DFT results

Si-site Co at the coherently matched interface of TiSi₂(001) (C54 structure) with SiO₂(0001) (α-quartz, O termination), a single solute atom per 0.59 nm², 1:1 in-plane cell ratio, misoriented by 0.1°, SiO₂ strained -2.9%/-3.4%, shortest axis taken as a and longest as c; DFT (r2SCAN) (remark: not checked against measurements; an idealized interface, with no sites tried inside the SiO2); energy change on moving the solute from a substitutional site in bulk TiSi₂ to the most stable segregation site -1.63 eV